Computed values

crystal; symmetry; theory; result
Sc8In2AlGa; Imm2; r²SCAN; average distance between Ga and its 11 nearest neighbours 3.106 Å
ordered Co₃Al₂.₅Ga₁.₅; Pm, No. 6; r²SCAN; "average distance between Ga and its 11 nearest neighbours 2.613 Å; average distance between Al and its 11 nearest neighbours 2.597 Å"